DFT results

| formula | symmetry | system | theory | remark | result |
|---|---|---|---|---|---|
| Zn4BeS5 | I-4m2 | beryllium-on-zinc antisite, site 4e at 0 0 0.2, in the growth that favours it most | r2SCAN with HSE06 band edges | - | charge-state +2 formation energy (E_F at the VB maximum) 1.01 eV; charge-state 0 formation energy (E_F at the VB maximum) 0.10 eV |
| orthorhombic CaZrO3 | Pnma | fluorine substituting for oxygen, site 8d at 0.2 0.56 0.7, in the growth that favours it most | r2SCAN with HSE06 band edges | further charges may be stable | charge-state +1 formation energy (E_F at the VB maximum) -3.95 eV; charge-state 0 formation energy (E_F at the VB maximum) 1.42 eV; charge-state -1 formation energy (E_F at the VB maximum) 7.36 eV |